DFT results

Compound  Space group  Theory  Remark  Result
Cu$_{7}$Ru$_{2}$  Immm  optPBE-vdW  doubtful: it includes the strain energy of another functional's geometry  formation energy from the elements 0.10 eV per atom
SnHgS  Cmcm  rev-vdW-DF2  -  DOS within ~0.2 eV of E$_{F}$ 0.084 states/eV per atom